compound	system	functional	remark	result
In-Ga-Zn oxide (amorphous, 2:1:2 metal atomic ratio)	Ga atom (bonded to 4 O at 1.83 to 1.87 Å), quenched sample no. 7, free of defects	r2SCAN	such values missed their lab check; a learned potential made the glass	⁷¹Ga quadrupole coupling constant (C_Q) -10.2 MHz; quadrupolar asymmetry 0.75
In-Ga-Zn oxide (amorphous, 1:4:1 metal atomic ratio)	Ga atom (bonded to 5 O at 1.87 to 2.06 Å), quenched sample no. 5, free of defects	HSE06 on r2SCAN geometries	such values missed their lab check; a learned potential made the glass	⁷¹Ga quadrupole coupling constant (C_Q) 20.9 MHz
In-Ga-Zn oxide (amorphous, 3:2:1 metal atomic ratio)	Ga atom (bonded to 4 O at 1.81 to 1.88 Å) (the higher in coupling of 2 such), quenched sample no. 4, free of defects	HSE06 on r2SCAN geometries	such values missed their lab check; a learned potential made the glass	⁷¹Ga quadrupole coupling constant (C_Q) 13.1 MHz
In-Ga-Zn oxide (amorphous, 1:2:1 metal atomic ratio)	Ga atom (bonded to 4 O; 3.25 Å from the defect) at an O vacancy holding two H (charge 0; as two H on metals; the missing O was bonded to 2 Ga and 1 Zn; nearest metals Ga at 1.7 Å, Zn at 2.6 Å, Ga at 2.6 Å, Ga at 3.1 Å and Ga at 3.1 Å)	LAK on r2SCAN geometries	such values missed their lab check; a learned potential made the glass; includes a lasting rearrangement of the glass	⁷¹Ga quadrupole coupling constant (C_Q) 10.8 MHz
amorphous indium gallium oxide with an atomic In:Ga ratio of 2:1	Ga atom (bonded to 4 O; 3.82 Å from the defect) at an O vacancy (charge +2; the missing O was bonded to 3 In; nearest metals In at 1.8 Å, In at 2.1 Å, In at 2.5 Å, In at 3.3 Å and Ga at 3.3 Å)	r2SCAN	such values missed their lab check; a learned potential made the glass; includes a lasting rearrangement of the glass	⁷¹Ga quadrupole coupling constant (C_Q) 26.9 MHz; quadrupolar asymmetry 0.65
amorphous indium gallium oxide with an atomic In:Ga ratio of 1:5	Ga atom (bonded to 4 O; 2.66 Å from the defect) at an O vacancy holding two H (charge 0; as two H on metals; the missing O was bonded to 3 Ga; nearest metals Ga at 1.9 Å, Ga at 1.9 Å, Ga at 2.1 Å, Ga at 3.1 Å and Ga at 3.6 Å)	r2SCAN	such values missed their lab check; a learned potential made the glass	⁷¹Ga quadrupole coupling constant (C_Q) -15.5 MHz; quadrupolar asymmetry 0.51
In-Ga-Zn oxide (amorphous, 3:1:1 metal atomic ratio)	Ga atom (bonded to 4 O; 3.19 Å from the defect) at interstitial H (charge -1; as H on metal; nearest metals In at 1.8 Å, In at 2.0 Å, Ga at 3.2 Å, Zn at 3.3 Å and Ga at 3.5 Å)	r2SCAN	such values missed their lab check; a learned potential made the glass; usually not the lowest form at this charge	⁷¹Ga quadrupole coupling constant (C_Q) 15.7 MHz; quadrupolar asymmetry 0.72
amorphous gallium zinc oxide with an atomic Ga:Zn ratio of 1:2	Ga atom (bonded to 4 O; 3.41 Å from the defect) at an O vacancy holding one H (charge +1; as H on metal; the missing O was bonded to 1 Ga and 2 Zn; nearest metals Ga at 1.8 Å, Zn at 1.9 Å, Zn at 2.6 Å, Zn at 3.4 Å and Ga at 3.4 Å)	HSE06 on r2SCAN geometries	such values missed their lab check; a learned potential made the glass	⁷¹Ga quadrupole coupling constant (C_Q) -19.2 MHz
amorphous gallium zinc oxide with an atomic Ga:Zn ratio of 1:1	Ga atom (bonded to 4 O; 2.74 Å from the defect) at an O vacancy holding two H (charge +2; as one H on metal and a hydroxyl; the missing O was bonded to 2 Ga and 1 Zn; nearest metals Ga at 1.8 Å, Zn at 2.2 Å, Ga at 2.9 Å, Zn at 3.1 Å and Ga at 3.2 Å)	LAK on r2SCAN geometries	such values missed their lab check; a learned potential made the glass	⁷¹Ga quadrupole coupling constant (C_Q) 9.7 MHz
amorphous gallium zinc oxide with an atomic Ga:Zn ratio of 1:5	Ga atom (bonded to 4 O; 3.22 Å from the defect) at an O vacancy (charge 0; the missing O was bonded to 4 Zn; nearest metals Zn at 1.6 Å, Zn at 1.7 Å, Zn at 1.9 Å, Zn at 2.4 Å and Zn at 3.1 Å)	r2SCAN	such values missed their lab check; a learned potential made the glass	⁷¹Ga quadrupole coupling constant (C_Q) 11.2 MHz; quadrupolar asymmetry 0.60
amorphous gallium zinc oxide with an atomic Ga:Zn ratio of 5:1	Ga atom (bonded to 4 O; 2.40 Å from the defect) at an O vacancy holding two H (charge +2; as one H on metal and a hydroxyl; the missing O was bonded to 3 Ga; nearest metals Ga at 1.8 Å, Ga at 2.0 Å, Ga at 2.2 Å, Ga at 3.1 Å and Zn at 3.6 Å)	HSE06 on r2SCAN geometries	such values missed their lab check; a learned potential made the glass; the sign means little, as η is near 1	⁷¹Ga quadrupole coupling constant (C_Q) 12.8 MHz
amorphous In-Ga-Zn oxide (In:Ga:Zn = 1:1:2)	Ga atom (bonded to 5 O; to 4 O without the defect; 2.54 Å from the defect) at interstitial H (charge -1; as a hydroxyl; nearest metals Zn at 2.5 Å, Ga at 2.5 Å, Zn at 2.6 Å, Ga at 2.7 Å and Zn at 2.8 Å)	LAK on r2SCAN geometries	such values missed their lab check; a learned potential made the glass; metals trap two of the electrons, and in HSE06 such forms are almost never as stable as charge +1; includes a lasting rearrangement of the glass	⁷¹Ga quadrupole coupling constant (C_Q) 9.2 MHz
am-Ga2O3	Ga atom (bonded to 5 O; 3.76 Å from the defect) at interstitial H (charge -1; as H on metal; nearest metals Ga at 1.6 Å, Ga at 2.3 Å, Ga at 3.0 Å, Ga at 3.1 Å and Ga at 3.2 Å)	r2SCAN	such values missed their lab check; a learned potential made the glass; usually not the lowest form at this charge	⁷¹Ga quadrupole coupling constant (C_Q) 9.1 MHz; quadrupolar asymmetry 0.89
In-Ga-Zn oxide (amorphous, 2:3:1 metal atomic ratio)	Ga atom (bonded to 4 O; 3.90 Å from the defect) at an O vacancy holding two H (charge 0; as two H on metals; the missing O was bonded to 2 In and 2 Ga; nearest metals Ga at 2.2 Å, In at 2.3 Å, In at 2.4 Å, Ga at 2.5 Å and In at 3.4 Å)	HSE06 on r2SCAN geometries	such values missed their lab check; a learned potential made the glass; the sign means little, as η is near 1	⁷¹Ga quadrupole coupling constant (C_Q) 15.9 MHz
amorphous In-Ga oxide (In:Ga = 1:2)	Ga atom (bonded to 4 O; 2.86 Å from the defect) at an O vacancy holding one H (charge -1; as H on metal; the missing O was bonded to 3 Ga; nearest metals Ga at 1.9 Å, Ga at 2.2 Å, Ga at 2.5 Å, Ga at 2.5 Å and Ga at 2.9 Å)	LAK on r2SCAN geometries	such values missed their lab check; a learned potential made the glass; metals trap two of the electrons, and in HSE06 such forms are almost never as stable as charge +1; includes a lasting rearrangement of the glass; the sign means little, as η is near 1	⁷¹Ga quadrupole coupling constant (C_Q) 18.5 MHz
amorphous In-Ga-Zn oxide (In:Ga:Zn = 1:3:6)	Ga atom (bonded to 4 O; 3.61 Å from the defect) at an O vacancy with one H 3.7 Å away (charge -1; as H on metal; the missing O was bonded to 1 Ga and 3 Zn; the metals nearest to the vacant site are Ga at 1.3 Å, Ga at 1.7 Å, Zn at 2.3 Å, Zn at 3.3 Å and Zn at 3.4 Å)	HSE06 on r2SCAN geometries	such values missed their lab check; a learned potential made the glass; metals trap two of the electrons, and in HSE06 such forms are almost never as stable as charge +1	⁷¹Ga quadrupole coupling constant (C_Q) 12.9 MHz